Computed values

We ran r2SCAN on Ga₃Ge₂O₁₄SbSr₃ (P321) and found that its pressure shift rate of the highest-frequency vibrational mode is 5.1 cm-1/GPa, its mode Grüneisen parameter of the highest-frequency phonon is 0.65, its minimum mode Grüneisen parameter γ_min (ω ≥ 50 cm-1) is -0.7 and its bulk modulus is 106 GPa.

When tin(IV) pyrophosphate (P-1) is calculated with r2SCAN, the pressure shift rate of the highest-frequency vibrational mode is 4.3 cm-1/GPa, the mode Grüneisen parameter of the highest-frequency phonon is 0.15 and the bulk modulus is 42 GPa.

When Rb2CuTaSe4 (Fddd) is calculated with r²SCAN+rVV10, the pressure shift rate of the highest-frequency vibrational mode is 4.2 cm-1/GPa, the mode Grüneisen parameter of the highest-frequency phonon is 0.29, the minimum mode Grüneisen parameter γ_min (ω ≥ 50 cm-1) is 0.2 and the bulk modulus is 20 GPa.

When D022 Ni₃V is calculated with r2SCAN, the pressure shift rate of the highest-frequency vibrational mode is 2.3 cm-1/GPa, the mode Grüneisen parameter of the highest-frequency phonon is 1.96, the minimum mode Grüneisen parameter γ_min (ω ≥ 50 cm-1) is 1.84 and the bulk modulus is 241 GPa.

We ran r2SCAN on Hf₃Lu₄O₁₂ (P-1) and found that its pressure shift rate of the highest-frequency vibrational mode is 4.0 cm-1/GPa, its mode Grüneisen parameter of the highest-frequency phonon is 0.97, its minimum mode Grüneisen parameter γ_min (ω ≥ 50 cm-1) is -0.2 and its bulk modulus is 180 GPa.

When Al₃C₅Zr₃ (P6₃/mmc) is calculated with r2SCAN, the pressure shift rate of the highest-frequency vibrational mode is 4.6 cm-1/GPa, the mode Grüneisen parameter of the highest-frequency phonon is 1.20, the minimum mode Grüneisen parameter γ_min (ω ≥ 50 cm-1) is 1.07 and the bulk modulus is 205 GPa. Measurements on it find a bulk modulus of 202 GPa (ceramic).

When N₅Y₆ (C2/m) is calculated with r2SCAN, the pressure shift rate of the highest-frequency vibrational mode is 4.2 cm-1/GPa, the mode Grüneisen parameter of the highest-frequency phonon is 1.14, the minimum mode Grüneisen parameter γ_min (ω ≥ 50 cm-1) is 1.06 and the bulk modulus is 138 GPa.

When Ba₃O₉Sc₂W (P-3m1) is calculated with r2SCAN, the pressure shift rate of the highest-frequency vibrational mode is 6.6 cm-1/GPa, the mode Grüneisen parameter of the highest-frequency phonon is 1.15, the minimum mode Grüneisen parameter γ_min (ω ≥ 50 cm-1) is -0.1 and the bulk modulus is 143 GPa.